[DFT-PBEsol] single Au adatom at a square-microfacet (A-type) step on the Mg(0001) surface (remark: the same calculation in r2SCAN+rVV10 missed its lab check on barriers; the adatom is metastable, as it's lower once it enters or rearranges the surface): terrace hopping barrier, upper terrace = 0.032 eV, ledge diffusion barrier, hopping at the foot of the step = 0.553 eV, hopping barrier for interlayer transport down the step, measured from the upper-edge site = 0.343 eV, ESB for a descending hop (descent transition state relative to terrace transition state) = 0.236 eV, downhill exchange barrier at the step, from the upper edge = 0.002 eV, excess energy of the exchange-descent transition state over the terrace-diffusion transition state = -0.105 eV
[optB88-vdW//rev-vdW-DF2] step Si3H8* + Cl* → SiH3SiH2SiH2* + HCl* on Si-terminated NbSi2(10-12) at a pre-existing Cl coverage of 9.1 per nm², 1.53 nm² cell (remark: the same calculation in rev-vdW-DF2 missed its lab check on clean surfaces' barriers; the layer has a lower arrangement that the search missed; the barrier may be too high, as the path starts above the reactants' lowest state; the surface itself rearranges; the search may have missed a lower arrangement of the layer; may include a further rebuilding of the surface; it binds differently on the clean surface): ETS(covered) − ETS(clean), both relative to the gas phase = 1.56 eV
[rev-vdW-DF2] Ir(111) with no preadsorbed species, band of the Mo-Cl stretch of Cl bonded to Mo (one mode per cell) at the reacting site after the step MoOCl4 → MoOCl3* + Cl*, 1.0 nm² cell (remark: the product may have lower forms): avg. bond length (stretching bonds) = 2.293 Å
[HISS] bixbyite In2O3 (#206), H-O pair (H_i–O_i), net spin 0 μB at charge +1 and 1 μB at charge 0, in a metastable form at charge +1 (remark: a lower electronic state was found; one charge is never the lowest (negative U); one vibration describes it poorly; the host also self-traps holes; such barriers missed their lab check, and real ones can be far lower): classical hole trapping barrier from configuration-coordinate potential energy curves, defect charge 0 before capture = 0.41 eV